First-principles data

According to DFT (r2SCAN), a neutral O vacancy in Sc3InO6 [R3] (O-rich) has an energy of formation of 5.1 eV.

According to DFT (r2SCAN), a neutral Ag vacancy in Ag2InGaTe2Se2 [C2] (Ag-rich) has an energy of formation of 0.6 eV.

According to r²SCAN+U, a neutral O vacancy in Cu2Mn3O8 [C2/m] (O-rich) has an energy of formation of 2.4 eV.

At the DFT (r2SCAN) level, a neutral N vacancy in Hf3ZnN [Cmcm] (N-rich) shows an energy of formation of 4.8 eV.

According to r²SCAN+rVV10, a neutral Mn vacancy in MgMnO3 ilmenite (Mn-rich) has an energy of formation of 11.4 eV.

At the r²SCAN+rVV10 level, a neutral Zn vacancy in MgCdZn2Te4 [I-42m] (Zn-rich) shows an energy of formation of 2.9 eV.

At the DFT (r2SCAN) level, a neutral Te vacancy in Sc6GeTe5 [C2/m] (Te-rich) shows an energy of formation of 3.9 eV.

At the DFT (r2SCAN) level, a neutral S vacancy in AgCuCdSiS4 [Pc] (S-rich) shows an energy of formation of 2.5 eV.

According to r²SCAN+rVV10, a neutral Ag vacancy in AgCdInS3 [C2221] (Ag-rich) has an energy of formation of 1.2 eV.

At the DFT (r2SCAN) level, a neutral N vacancy in Ti3Zn3N [Fd-3m] (N-rich) shows an energy of formation of 4.8 eV.

According to r²SCAN+rVV10, a neutral Te vacancy in Tl3BiTe [P21/m] (Te-rich) has an energy of formation of 2.0 eV.

At the r²SCAN+rVV10 level, a neutral Cd vacancy in Cd5Te4Se [I-4] (Cd-rich) shows an energy of formation of 2.9 eV.

At the DFT (r2SCAN) level, a neutral O vacancy in Er2Si2O7 (erbium disilicate) [C2/m] (O-rich) shows an energy of formation of 6.0 eV.

At the hybrid DFT (HSE06) level, a neutral O vacancy in orthorhombic Y2TiO5 [Pnma] (O-rich) shows an energy of formation of 5.7 eV.

According to DFT (r2SCAN), a neutral Cd vacancy in Cd2ZnTe2Se [Cmc21] (Cd-rich) has an energy of formation of 2.9 eV.

According to r²SCAN+rVV10, a neutral Se vacancy in Cd4Se3S [Pmn21] (Se-rich) has an energy of formation of 2.9 eV.

According to DFT (r2SCAN), a neutral N vacancy in Nd4ZrN5 [I4] (N-rich) has an energy of formation of 3.5 eV.

At the DFT (r2SCAN) level, a neutral Cu vacancy in ScCu4Ag [F-43m] (Cu-rich) shows an energy of formation of 1.1 eV.

According to r²SCANh, a neutral O vacancy in CuCdVO4 [Cmcm] (O-rich) has an energy of formation of 4.3 eV.

At the DFT (r2SCAN) level, a neutral O vacancy in LiScGeO4 [Pnma] (O-rich) shows an energy of formation of 3.8 eV.

According to DFT (r2SCAN), a neutral Cu vacancy in KCu2S3 [Cmcm] (Cu-rich) has an energy of formation of 1.1 eV.

At the DFT (r2SCAN) level, a neutral Zn vacancy in Hf2ZnN [Cmcm] (Zn-rich) shows an energy of formation of 2.3 eV.

At the DFT (r2SCAN) level, a neutral O vacancy in RbMnO2 [P-1] (O-rich) shows an energy of formation of 4.2 eV.

According to r²SCAN+rVV10, a neutral Te vacancy in BiGeTe3 [R-3] (Te-rich) has an energy of formation of 1.3 eV.

According to r²SCAN+rVV10, a neutral Cd vacancy in zinc-blende cadmium telluride (Cd-rich) has an energy of formation of 2.8 eV.

At the DFT (r2SCAN) level, a neutral vanadium vacancy in HfVIr [Cmcm] (V-rich) shows an energy of formation of 2.5 eV.

At the DFT (r2SCAN) level, a neutral Y vacancy in rock-salt yttrium monosulfide [Fm-3m] (Y-rich) shows an energy of formation of 1.1 eV.

At the DFT (r2SCAN) level, a neutral O vacancy in La9Ni5O19 [Pmma] (O-rich) shows an energy of formation of 2.5 eV.

According to DFT (r2SCAN), a neutral Ge vacancy in CuGeAsTe [R3m] (Ge-rich) has an energy of formation of 0.8 eV.

According to DFT (r2SCAN), a neutral Mo vacancy in scheelite-type BaMoO4 [I41/a] (Mo-rich) has an energy of formation of 12.4 eV.

According to DFT (r2SCAN), a neutral Y vacancy in Y2CoNi5 [R3m] (Y-rich) has an energy of formation of 2.1 eV.

According to r²SCAN+U, a neutral Mo vacancy in Gd4Mo4O11 [Pbam] (Mo-rich) has an energy of formation of 1.8 eV.